Computed values

formula; symmetry; case; functional; remark; result
(2×2)-O_fcc/Ir(111) at θ_O = 0.25; -; O atom (bonded to H, and to Ir of the surface) of intact adsorbed OH, coverage = 0.98/nm2; RPBE ΔSCF on r²SCAN+rVV10 geometries; not checked against measurements; core-level O 1s binding-energy shift (relative to O bonded to 2 H in gaseous H2O, after adding the adsorbate-free surface's work function) -4.85 eV
amorphous Al2O3 with 7.2 F per nm²; -; reaction AlBr* + 2 F* → Al vacancy + AlF2Br(g) at a top Al atom (originally bonded to 2 O and 2 F), 1.11 nm² cell; r²SCAN+rVV10; "not checked against measurements; one patch of a glass that a learned potential made; the surface is metastable, as it has a lower form"; desorption energy of the etch product 3.29 eV
NiCl₂ in its bulk form; R-3m; etch reaction NiCl2(s) + NMe3(g) → NiCl2(NMe3)(g); r²SCAN+rVV10; -; overall reaction energy per atom removed 1.13 eV
neutral Ne atom interacting with a neutral Ba atom in vacuum; -; collision treated classically, repulsive wall only, lowest state found, as a function of relative translational energy; scalar-relativistic Hartree-Fock; "not checked against measurements; the basis may hold a barely bound electron too tightly"; momentum-transfer cross section (at 3000 eV) 0.501 Å²
gaseous Rh(NH2)(chd); -; name: amido(1,3-cyclohexadiene)rhodium; ωB97M-V without VV10//ωB97X-D3(BJ); not checked against measurements; mean static electronic polarizability 16.8 Å³
hydroxylated α-cristobalite SiO₂(101) (single silanols, 4.9 OH/nm²); -; "band of the Si-O stretch of OH bonded to Si (mixed with the motion of the slab's own bonds; one mode per cell) at the reacting site after the step O-H* + GaMe3 → O-GaMe2* + CH4, A_cell = 1.6 nm²"; r²SCAN+rVV10; the product may have lower forms; "mean length of the stretching bonds 1.628 Å; Cartesian force constant between the bond's two atoms (along the bond) 26.3 eV/Å²; share of the named motion in the band 74 %"
H(O) substitutional point defect at the 180° domain wall with (010) wall plane in FE orthorhombic Pca2_1 HfO₂; -; unflipped tetragonal distortion, zero polar-layer shift across the wall, q = +1, defect at x = 0.25, y = 0.75, z = 0.25 of the nonpolar parent cell, 3-fold O site, areal density 1/(53 Å²) on the wall, wall migration with oxygen remaining in the same tetrahedral hole; PBEsol on r²SCAN+rVV10 geometries; "not checked against measurements; uncorrected for its images' field, which can attract the wall"; "barrier for the wall to step through the defect (easier direction) 0.118 eV; barrier for the wall to step through the defect (harder direction) 0.118 eV; highest overall climb for the wall to pass the defect (easier direction) 0.279 eV; highest overall climb for the wall to pass the defect (harder direction) 0.282 eV"
cubic lead; No. 225; -; TASK; "not checked against measurements; the lattice has imaginary phonons at 295 K in one or more functionals"; "ballistic conductance per area (across the (001) plane) 0.948 ×10¹⁵ S/m²; ballistic conductance per area (across the (110) plane) 0.858 ×10¹⁵ S/m²; ballistic conductance per area (across the (111) plane) 0.906 ×10¹⁵ S/m²; ballistic conductance per area (mean over all planes) 0.905 ×10¹⁵ S/m²"
fluorinated silicate glass (SiOF) containing 7 at.% F (Si₃₆F₈O₆₈ cell); -; one Kr atom; transition-state theory on PBE0-D3(BJ) on r²SCAN+rVV10 geometries; "not checked against measurements; the glass is a bond-switching model; may hold only below about 10^5 Pa; uncertain by an order of magnitude or more; a real film may be far more permeable"; log10 of the permeability in mol/(m s Pa) (dilute gas, 25 °C, median over 5 cells) -31.8
a shorted capacitor of tetragonal (P4mm) BaTiO3 (001) between Ir-ended IrAl(001) electrodes; -; 17 cation planes thick, ending in BaO, CsCl-type IrAl strained to fit the film, abrupt single-domain model; HSE06 band edges on the r²SCAN+rVV10 line-up; "this method missed its lab check; the electrode is strained by up to 6.2%; carriers spilled into the film in r2SCAN+rVV10, so barriers and fields reflect a pinned band edge, not the interface"; "electron barrier (interface that the polarization points away from) 0.06 eV; electron barrier (interface that the polarization points toward) 1.06 eV; hole barrier (interface that the polarization points away from) 3.29 eV; hole barrier (interface that the polarization points toward) 2.29 eV"
cubic Y2O3; Ia-3; Mg on Y's site, on the 24d site with 6 O neighbours at a mean 2.28 Å; DFT-r2SCAN; -; "unpaired electrons (charge +1) 0.0; unpaired electrons (charge 0) 1; unpaired electrons (charge -1) 0.0"
interstitial H atom at the asymmetric Σ75 interface joining (3 4̄ 0) and (2 1̄1 10) faces of fcc Cu grains, 52.2° misorientation; -; ML-potential energy ranking 18 of 151 (1 = lowest energy), solute loading 1.04 atoms per nm²; RPBE; "not checked against measurements; may depend on the cell's size"; segregation energy from its most stable site in bulk Cu (negative if bound) -0.11 eV